compound; symmetry; case; functional; remark; substitution energy [eV]
Bi3Se4; R-3m; Se-site I (6-fold site), 1 in every 16 substituted; MACE-MPA-0 (machine-learned potential); doubtful: it includes the strain energy of another functional's geometry; 0.78
zeta′-Au5Sn; -; Au-site Y (next to 10 Au and 2 Sn), 1 in every 20 substituted; r2SCAN meta-GGA; doubtful: it includes the strain energy of another functional's geometry; -2.41
Fe9PtNi2; P4/mmm; Fe-site Cu (next to 8 Fe), 1 in every 18 substituted; r2SCAN meta-GGA; doubtful: it includes the strain energy of another functional's geometry; 1.78
Ta5Ti3C8; C222; W substituting for Ti (site 2 of 2), 1 in 6; r²SCAN+D3(BJ)-ATM+SOC; doubtful: it includes the strain energy of another functional's geometry; 2.68
Ag5ZnSb; P4/mmm; Zn-site Ni, 1 in every 4 substituted; r²SCAN+rVV10; -; 1.01
chalcopyrite ZnSnAs2; I-42d; Mo substituting for Zn, 1 in 8; r²SCAN+SOC; doubtful: it includes the strain energy of another functional's geometry; 2.38
HgSe; P42/mnm; Hg-site Li, 1 in every 16 substituted; HSE06 hybrid DFT; doubtful: it includes the strain energy of another functional's geometry; -0.69
HfTi2In; P4/mmm; Zn substituting for In, 1 in 8; r²SCAN+rVV10; -; 0.40
Hf3CSb; Cmcm; O substituting for C, 1 in 6; r²SCAN+D3(BJ)-ATM; -; -2.51
CoAgAl2; P-3m1; Al-site Hg, 1 in every 18 substituted; GGA-PBEsol; -; 1.08
Nb5Te4; I4/m; Te-site N, 1 in every 12 substituted; r2SCAN meta-GGA; -; 0.27
RaCdSbF; P4/nmm; Sb-site Sn, 1 in every 8 substituted; r2SCAN meta-GGA; -; 1.04
TaMo4CN4; P3m1; C-site P, 1 in every 4 substituted; SOGGA; doubtful: it includes the strain energy of another functional's geometry; 0.93
In7As3Sb4; C2/m; In-site Si (next to 1 As and 5 Sb), 1 in every 21 substituted; mBEEF; doubtful: it includes the strain energy of another functional's geometry; 0.84
RuN2; Pnnm; In substituting for Ru, 1 in 8; MACE-MPA-0 (machine-learned potential); -; 0.33
NpB2C; R-3m; B-site P, 1 in every 12 substituted; SevenNet-l3i5 (machine-learned potential); -; 0.09